Calculated properties

| crystal | symmetry | system | functional | remark | double refraction (n<sub>e</sub> − n<sub>o</sub>) |
|---|---|---|---|---|---|
| ordered LiMg<sub>0.75</sub>Zn<sub>0.25</sub>As | No. 215 | - | PBEsol | - | 0.000 |
| InSbO3 | R3m | at 4.5 GPa | r2SCAN | doubtful: two programs disagree under PBEsol | -0.081 |